Calculated properties

Q: What does r²SCAN give for LaTiO2N [I2_12_12_1, no. 24]?
A: The m_h* along b is 0.51 m_e, the effective mass of holes in the a direction is 1.0 m_e and the m_h* along c is 39 m_e.

Task: estimate the r2SCAN+rVV10 result for Ba3NCl3 [C2/m, no. 12].
Answer: effective mass of holes in a direction inclined at 5° to [101] 5.2 m_e, effective mass of holes in a direction inclined at 12° to [10−1] 12 m_e and m_h* along b 33 m_e

Task: estimate the r²SCAN result for Ag2Mo2O7 [C2/m, no. 12].
Answer: effective mass of holes at 21° to the ab-plane normal 1.1 m_e, m_h* along b 5.3 m_e and effective mass of holes in a direction inclined at 11° to [10−1] 11 m_e

Q: What does r2SCAN+rVV10 give for TaC2H6SeCl5 [Cmc2_1, no. 36]?
A: The m_h* along b is 1.8 m_e, the effective mass of holes in the a direction is 3.8 m_e and the m_h* along c is 14 m_e.

Q: What does r²SCAN give for Bi3TiNbO9 [P21]?
A: The effective mass of holes in the a direction is 1.6 m_e and the m_h* along b is 4.3 m_e.

Q: What does r²SCAN give for Sr2YPaN4 [P2/m, no. 10]?
A: The hole effective mass at 17° from the a axis is 0.56 m_e, the m_h* along b is 1.1 m_e and the effective mass of holes at 17° to the ab-plane normal is 1.6 m_e.

Q: What does r²SCAN give for LiThAsO [P4/nmm]?
A: The hole effective mass in the ab plane is 0.26 m_e and the m_h* along c is 1.0 m_e.

Task: estimate the r²SCAN result for Rb2Os3TaO12 [R-3m, no. 166].
Answer: hole effective mass in the ab plane 2.9 m_e and m_h* along c 5.2 m_e

Task: estimate the r2SCAN+U result for Rb2MnU3O12 [R-3m, no. 166].
Answer: hole effective mass in the ab plane 7.8 m_e and m_h* along c 1.5 m_e

Q: What does r2SCAN+rVV10 give for Rb4Pr3NpS8 [R-3m, no. 166]?
A: The hole effective mass in the ab plane is 1.6 m_e and the m_h* along c is 29 m_e.

Task: estimate the r2SCAN+rVV10 result for Cs6H5F [C2/m, no. 12].
Answer: effective mass of holes at 3° to the ab-plane normal 1.0 m_e, hole effective mass at 3° from the a axis 1.1 m_e and m_h* along b 1.9 m_e

Task: estimate the r²SCAN result for AgCu2AsS4 [I-42m].
Answer: hole effective mass in the ab plane 0.70 m_e and m_h* along c 0.48 m_e

Q: What does r2SCAN+rVV10 give for C13H16N4O7 [P-1, no. 2]?
A: The hole effective mass at 2° from the a axis is 5.7 m_e and the hole mass 7° off the (010) normal is 32 m_e.

Task: estimate the r²SCAN result for Y4GeO8 [Pnma, no. 62].
Answer: m_h* along c 0.68 m_e and m_h* along b 13 m_e

Task: estimate the r²SCAN result for CuBe2GaS4 [I-42m, no. 121].
Answer: hole effective mass in the ab plane 0.93 m_e and m_h* along c 1.1 m_e

Q: What does r²SCAN give for KTlZrF6 [P-31c, no. 163]?
A: The hole effective mass in the ab plane is 2.0 m_e and the m_h* along c is 1.6 m_e.

Task: estimate the r²SCAN result for Ag2Nb4O11 [Cc, no. 9].
Answer: m_h* along c 4.3 m_e, m_h* along b 17 m_e and m_h* (⊥ bc plane) 18 m_e

Task: estimate the r²SCAN result for Ac(NO3)2Br [C2/c, no. 15].
Answer: m_h* along b 5.8 m_e, effective mass of holes in a direction inclined at 3° to [10−1] 11 m_e and effective mass of holes in a direction inclined at 23° to [101] 29 m_e

Q: What does r2SCAN+rVV10 give for Cs2HfS3 [Cmcm, no. 63]?
A: The m_h* along c is 0.27 m_e, the m_h* along b is 3.0 m_e and the effective mass of holes in the a direction is 32 m_e.

Q: What does r²SCAN give for PdSiF6 [R-3]?
A: The hole effective mass in the ab plane is 21 m_e and the m_h* along c is 15 m_e.

Task: estimate the r2SCAN+rVV10 result for Sr6AsP2Cl3 [C2/m].
Answer: effective mass of holes in the a direction 2.9 m_e, m_h* along b 2.9 m_e and effective mass of holes along c* 4.9 m_e

Task: estimate the r2SCAN+rVV10 result for NaLiHgTe2 [C2/m, no. 12].
Answer: hole effective mass at 12° from the a axis 0.18 m_e, effective mass of holes at 12° to the ab-plane normal 1.3 m_e and m_h* along b 2.5 m_e

Q: What does r2SCAN+rVV10 give for Hg3HfSe2Cl6 [P-3m1]?
A: The hole effective mass in the ab plane is 1.8 m_e and the m_h* along c is 1.6 m_e.

Q: What does r²SCAN give for RbAlTiO4 [Pna2_1, no. 33]?
A: The effective mass of holes in the a direction is 3.0 m_e, the m_h* along b is 19 m_e and the m_h* along c is 45 m_e.